With r²SCAN+rVV10//rev-vdW-DF2, we obtain for NO on Me-amd-precovered Ru(0001) (3.1 Me-amd/nm²) (1.59 nm² cell, Me-amd: N,N'-dimethylacetamidinate) (remark: the same calculation in rev-vdW-DF2 missed its lab check on clean surfaces; the layer rearranges into a higher form than its reference, and a lower one may exist) a binding energy to the surface (negative if bound) of -3.24 eV.
With r²SCAN-D4/SMD//B3LYP-D4, we obtain for the aqueous cleavage of the Si-Si bond of Si(OH)-Si at a corner of a ten-atom cage cut from silicon and capped with H, as on a (111) face (a cluster model of silicon) by water (helped by H3PO4) (microsolvated by 3 extra waters, 1 mol/L etchant, associative route, not the most favorable path found) (remark: this method missed its lab check; the vibrations don't confirm a saddle) a Δ‡G at 25 °C (greatest increase from the reactants or any preceding local minimum) of 110.3 kJ/mol.
Calculations on a threefold-coordinated Si atom with one dangling bond and three Si neighbours, near the interface between HfSiO4 and Si(001) (0.5 Å into the Si from interface 2, the lower (001) face of Si against HfSiO4, total charge 0, reaction: Si-H + HF → Si-F + H2) with r²SCAN (remark: one path at one site in one model; only H's modes are counted; not checked against measurements) yield a ZPE correction to the forward barrier (H) of -0.124 eV, a ZPE correction to the forward barrier (D) of -0.087 eV, a change in reverse barrier height due to zero-point energy, H case of 0.010 eV, a ZPE correction to the reverse activation energy (D) of 0.007 eV, a ZPE correction to ΔE_rxn with ordinary hydrogen (protium) of -0.134 eV and a ΔZPE of reaction for D of -0.095 eV.
Calculations on an O atom (bonded to 3 Hf at 2.00 to 2.21 Å; 1.8 Å from the defect's centre; 1.8 Å into the amorphous HfO2 from the interface) at an O vacancy (charge +2; 1.8 Å into the amorphous HfO2 from the interface) in a stack of all-amorphous HfO2-on-InGaZnO4 stack with r²SCAN ΔSCF on HSE06 geometries (remark: atoms' shifts narrowly missed their lab check; one small model of the interface) yield an O 1s binding energy shift with respect to the same atom without the defect of 1.01 eV.